Simulation summary

YScIn2O6 (R3) by r2SCAN (remark: signs depend on the cell's orientation) → electro-optic coefficient r$_{33}$ 2.70 pm/V, electro-optic coefficient r$_{11}$ -0.69 pm/V, electro-optic coefficient r$_{22}$ -0.44 pm/V, electro-optic coefficient r$_{51}$ -0.25 pm/V, electro-optic coefficient r$_{41}$ 0.03 pm/V, electro-optic coefficient r$_{13}$ 0.03 pm/V
WMo$_{3}$Se$_{2}$S$_{6}$ (P3m1, trigonal) by r2SCAN and r2SCAN+rVV10 (remark: signs depend on the cell's orientation) → electro-optic coefficient r$_{33}$ -0.20 pm/V, electro-optic coefficient r$_{22}$ 0.14 pm/V, electro-optic coefficient r$_{51}$ -0.06 pm/V, electro-optic coefficient r$_{13}$ -0.03 pm/V
Lu3Y13O24 (P1) by r2SCAN (remark: signs depend on the cell's orientation) → electro-optic coefficient r$_{51}$ 0.02 pm/V, electro-optic coefficient r$_{53}$ -0.02 pm/V, electro-optic coefficient r$_{12}$ -0.02 pm/V, electro-optic coefficient r$_{13}$ 0.01 pm/V, electro-optic coefficient r$_{41}$ 0.01 pm/V, electro-optic coefficient r$_{22}$ 0.01 pm/V
BaSc2F8 (C2) by r2SCAN (remark: signs depend on the cell's orientation) → electro-optic coefficient r$_{61}$ 0.39 pm/V, electro-optic coefficient r$_{63}$ -0.36 pm/V
Y$_{2}$WO$_{6}$ (P2$_{1}$2$_{1}$2$_{1}$, orthorhombic) by r2SCAN (remark: signs depend on the cell's orientation) → electro-optic coefficient r$_{52}$ 0.23 pm/V, electro-optic coefficient r$_{41}$ 0.15 pm/V, electro-optic coefficient r$_{63}$ 0.13 pm/V
MgZnSeS (P3m1, trigonal) by r2SCAN (remark: signs depend on the cell's orientation) → electro-optic coefficient r$_{22}$ 1.53 pm/V, electro-optic coefficient r$_{13}$ 0.61 pm/V, electro-optic coefficient r$_{51}$ 0.43 pm/V, electro-optic coefficient r$_{33}$ -0.06 pm/V
Y$_{3}$AlO$_{6}$ (Cmc2$_{1}$, orthorhombic) by r2SCAN (remark: signs depend on the cell's orientation) → electro-optic coefficient r$_{23}$ -1.05 pm/V, electro-optic coefficient r$_{33}$ 0.92 pm/V, electro-optic coefficient r$_{51}$ -0.85 pm/V, electro-optic coefficient r$_{13}$ -0.62 pm/V, electro-optic coefficient r$_{42}$ -0.31 pm/V
TlNbOBr$_{4}$ (C2, monoclinic) by r2SCAN and r2SCAN+rVV10 (remark: signs depend on the cell's orientation) → electro-optic coefficient r$_{22}$ 10.4 pm/V, electro-optic coefficient r$_{43}$ 7.11 pm/V, electro-optic coefficient r$_{32}$ 2.85 pm/V, electro-optic coefficient r$_{12}$ 2.70 pm/V, electro-optic coefficient r$_{61}$ 2.50 pm/V, electro-optic coefficient r$_{63}$ -2.27 pm/V
VBO$_{4}$ (I$\bar{4}$, tetragonal) by r2SCAN (remark: signs depend on the cell's orientation) → electro-optic coefficient r$_{13}$ 3.52 pm/V, electro-optic coefficient r$_{51}$ 2.94 pm/V, electro-optic coefficient r$_{63}$ -1.47 pm/V, electro-optic coefficient r$_{41}$ -1.14 pm/V
CdZn$_{2}$Te$_{3}$ (Cc, monoclinic) by r2SCAN and r2SCAN+rVV10 (remark: signs depend on the cell's orientation) → electro-optic coefficient r$_{13}$ 2.44 pm/V, electro-optic coefficient r$_{51}$ 2.42 pm/V, electro-optic coefficient r$_{53}$ -0.06 pm/V, electro-optic coefficient r$_{31}$ -0.03 pm/V
Bi$_{4}$MgO$_{8}$ (P1, triclinic) by r2SCAN (remark: signs depend on the cell's orientation) → electro-optic coefficient r$_{33}$ 13.0 pm/V, electro-optic coefficient r$_{11}$ -8.09 pm/V, electro-optic coefficient r$_{23}$ 7.08 pm/V, electro-optic coefficient r$_{42}$ 5.52 pm/V, electro-optic coefficient r$_{22}$ -3.96 pm/V, electro-optic coefficient r$_{61}$ -2.82 pm/V
Mg$_{2}$SeS (P3m1, trigonal) by r2SCAN (remark: signs depend on the cell's orientation) → electro-optic coefficient r$_{33}$ -1.52 pm/V, electro-optic coefficient r$_{13}$ 0.20 pm/V, electro-optic coefficient r$_{51}$ 0.19 pm/V, electro-optic coefficient r$_{22}$ -0.01 pm/V
InAlSb$_{2}$ (R3m, rhombohedral) by r2SCAN and r2SCAN+rVV10 (remark: signs depend on the cell's orientation) → electro-optic coefficient r$_{33}$ -4.02 pm/V, electro-optic coefficient r$_{22}$ 2.61 pm/V, electro-optic coefficient r$_{51}$ 1.57 pm/V, electro-optic coefficient r$_{13}$ 1.32 pm/V
rhombohedral BN by r2SCAN and r2SCAN+rVV10 (remark: signs depend on the cell's orientation) → electro-optic coefficient r$_{22}$ -4.09 pm/V, electro-optic coefficient r$_{33}$ -2.28 pm/V, electro-optic coefficient r$_{51}$ 0.27 pm/V, electro-optic coefficient r$_{13}$ 0.16 pm/V
YAlO$_{3}$ (Pmc2$_{1}$, orthorhombic) by r2SCAN (remark: signs depend on the cell's orientation) → electro-optic coefficient r$_{33}$ 2.18 pm/V, electro-optic coefficient r$_{23}$ 1.52 pm/V, electro-optic coefficient r$_{13}$ 1.27 pm/V, electro-optic coefficient r$_{51}$ 0.86 pm/V, electro-optic coefficient r$_{42}$ 0.38 pm/V
Sr$_{2}$Zn$_{2}$O$_{2}$TeS (P3m1, trigonal) by r2SCAN (remark: signs depend on the cell's orientation) → electro-optic coefficient r$_{33}$ -2.39 pm/V, electro-optic coefficient r$_{51}$ -1.09 pm/V, electro-optic coefficient r$_{13}$ -0.83 pm/V, electro-optic coefficient r$_{22}$ 0.03 pm/V